Crystal; Symmetry; Case; Theory; Remark; Result
Sr2TiTaO6; P4/mmm; -; r2SCAN; -; DOS near EF (about ±0.2 eV) 0.208 states/eV per atom
Ba2ZrSnO6; Fm-3m; at p = 6 GPa; PBEsol; doubtful; orientationally averaged effective hole mass (harmonic average) 1.148 m0